Calculated properties

crystal	symmetry	case	theory	remark	result
AlBN2	P3m1	-	optB88-vdW	-	density of states within about 0.4 eV of the Fermi level 0.232 states/eV per atom
Pt6Si5	P21/m	-3% uniaxial strain along [010]	DFT-PBEsol	-	density of states within about 0.4 eV of the Fermi level 0.158 states/eV per atom; energy relative to the unstrained cell 6.077 meV/atom; uniaxial stress, positive in tension -4.250 GPa
ordered TiGe0.5Si1.5	C222, #21	under uniaxial strain of +1.5% in the [001] direction, other dimensions fixed	DFT-PBE	doubtful: the average over energy may be far from the value at the Fermi level itself, and can even change the other way	density of states within about 0.4 eV of the Fermi level 0.382 states/eV per atom
Ag2Au3In3Pd4	P-3m1, #164	P = 6 GPa	vdW-DF-cx	-	density of states within about 0.4 eV of the Fermi level 0.323 states/eV per atom
CoCu2MgO4	Pm, #6	-	DFT-PBEsol	-	density of states within about 0.4 eV of the Fermi level 0.790 states/eV per atom; largest spin moment on one atom 2.191 μB
Fe2Mn	C2/m, #12	+1.2% [001] uniaxial strain	DFT-PBEsol	-	density of states within about 0.4 eV of the Fermi level 1.133 states/eV per atom; largest spin moment on one atom 1.464 μB; energy relative to the unstrained cell 1.539 meV/atom; uniaxial stress, positive in tension 3.981 GPa
Al2FeLa3O9	P4/mmm, #123	under biaxial strain of +2% in the (110) plane, other dimensions fixed	DFT-PBEsol	-	density of states within about 0.4 eV of the Fermi level 0.191 states/eV per atom; spin polarisation near the Fermi level -56.22 %; energy relative to the unstrained cell 12.27 meV/atom; mean in-plane stress, positive in tension 9.099 GPa
Sn2GeSiSe8	Cmm2	-	DFT-PBE	-	density of states within about 0.4 eV of the Fermi level 0.559 states/eV per atom
ordered Zr0.25Ti1.75N	Cm, #8	-	PW91	-	density of states within about 0.4 eV of the Fermi level 0.539 states/eV per atom
B2N3Sb	Cmc21, #36	-	DFT-r2SCAN	-	density of states within about 0.4 eV of the Fermi level 0.172 states/eV per atom
SrZrRu6Si4	P6/mmm	at 2 GPa	DFT-PBE	-	density of states within about 0.4 eV of the Fermi level 0.829 states/eV per atom
Ba4BiAs	Cmcm	+2.25% biaxial strain in the (100) plane, other dimensions held	WC	-	density of states within about 0.4 eV of the Fermi level 0.548 states/eV per atom; energy relative to the unstrained cell 9.398 meV/atom; mean in-plane stress, positive in tension 1.604 GPa